Simulation summary

## orthorhombic Sc2S2Se (space group Immm)
r2SCAN results
lowest q = 0 optical phonon frequency ν_opt (minus sign if imaginary): 78.30 1/cm
isotropic average of the lattice thermal conductivity tensor at 300 K: 10.35 W/(m·K)
average lattice thermal conductivity of the isotopically pure crystal at 300 K: 10.49 W/(m·K)

## trigonal CV2 (space group P-3m1), +1.2% uniaxial strain along [11-20]
rVV10 results
average DOS within approximately ±0.2 eV of the Fermi level: 0.560 states/eV per atom
average Fermi velocity: 2.963 10⁵ m/s
E(ε) − E(0): 1.088 meV per atom
σ (uniaxial, tension positive): -0.359 GPa

## tetragonal Ba2CaScSb2 (space group P-4m2)
PBEsol results
frequency of the highest optical mode at Γ in the computed cell: 213.5 1/cm
excess enthalpy over a mechanical mixture of P4/nmm BaCaSb and P4/nmm BaScSb: 50.08 meV per atom

## rhombohedral KNa2Ag3SbP (space group R3m)
HISS results
theoretical minimum direct band gap: 1.456 eV
m_h* (harmonic average over directions): 0.377 m₀

## rhombohedral ordered Ta0.2Nb0.8 (space group R-3m)
r2SCAN results
lowest q = 0 optical phonon frequency ν_opt (minus sign if imaginary): 117.2 1/cm

## orthorhombic La2Si3 (space group Imm2)
HSE06 results
atomic volume: 25 Å3/atom

## tetragonal TiNbPd2 (space group P4/mmm)
HSE06 results
atomic volume: 16 Å3/atom

## Zn3Ga (space group I4/mmm)
HSE06 results
atomic volume: 16 Å3/atom